r²SCAN+rVV10 predicts that Pca21-phase Hf0.5Zr0.5O2 doped with 6.25% Al and 6.25% Y (cation-site basis) and containing 3.12% compensating O vacancies (O-site basis) (fully relaxed, single Hf14Zr14Al2Y2O62 SQS) (remark: not checked against measurements) has a mean optical permittivity of 4.73.

LDA gives the tetragonal polymorph of HfO2 (P42/nmc) with 12.5% of its cation sites taken by In and 12.5% by Nb (fully relaxed, single Hf24In4Nb4O64 SQS) (remark: not checked against measurements; the tetragonal cell is distorted, and is tetragonal only on average) a mean optical permittivity of 5.36.

HSE06 gives the tetragonal polymorph of ZrO2 (P42/nmc) with 6.25% of its cation sites taken by Al and 3.12% by W (fully relaxed, single Zr29Al2WO64 SQS) (remark: not checked against measurements; the tetragonal cell is distorted, and is tetragonal only on average) a mean optical permittivity of 4.60.

r2SCAN predicts that monoclinic (P21/c) Hf0.5Zr0.5O2 with Cr on 18.8% of the cation sites and compensating vacancies on 4.69% of the O sites (stress-free, one quasi-random Hf13Zr13Cr6O61 cell) (remark: not checked against measurements) has a mean optical permittivity of 4.83.

HSE06 gives tetragonal (P42/nmc) ZrO2 with Ta on 6.25% of the cation sites and N on 3.12% of the anion sites (stress-free, one quasi-random Zr30Ta2O62N2 cell) (remark: not checked against measurements) a mean optical permittivity of 4.84.

HSE06 gives polar orthorhombic (Pca21) ZrO2 with Al on 6.25% of the cation sites, Sc on 6.25% of the cation sites and compensating vacancies on 3.12% of the O sites (stress-free, one quasi-random Zr28Al2Sc2O62 cell) (remark: not checked against measurements; the polar phase is strongly distorted; a more distorted form of the stress-free polar phase is lower) a mean optical permittivity of 4.50.

HSE06 gives P21/c monoclinic HfO2 with 6.25% Al and 3.12% Ti cation-site substitution and 1.56% compensating O-site vacancies (fully relaxed, single Hf29Al2TiO63 SQS) (remark: not checked against measurements) a mean optical permittivity of 4.21.

r²SCAN+rVV10 predicts that tetragonal ZrO2 in P42/nmc with non-compensating O vacancies at 6.25% of the O sites (relaxed lattice, Zr32O60 simulation cell) (remark: not checked against measurements) has a mean optical permittivity of 6.27.